DFT results

At the HSE06 on r²SCAN geometries level, an In atom (bonded to 5 O and 1 H; to 6 O without the defect; 1.92 Å from the defect) at an O vacancy holding one H (charge +1; as H on metal; the missing O was bonded to 2 In and 1 Ga; nearest metals Ga at 1.6 Å, In at 2.1 Å, In at 2.9 Å, In at 3.1 Å and Ga at 3.2 Å) in amorphous mixed oxide of indium, gallium and zinc in the atomic proportions 4:2:3 (remark: such values missed their lab check, which had only other elements; a learned potential made the glass) shows a nuclear quadrupole interaction constant C_Q(¹¹⁵In) of -276 MHz.

According to scalar-relativistic PBE0, the manganese–iron neutral-atom pair in isolation (collision: head-on, energy: CM frame, electronic state: lowest found) (remark: not checked against measurements) has a r<sub>min</sub> at 1 eV of 1.905 Å, a r<sub>min</sub> at 3 eV of 1.671 Å, a r<sub>min</sub> at 10 eV of 1.317 Å, a r<sub>min</sub> at 30 eV of 1.109 Å, a r<sub>min</sub> at 100 eV of 0.893 Å and a r<sub>min</sub> at 300 eV of 0.697 Å.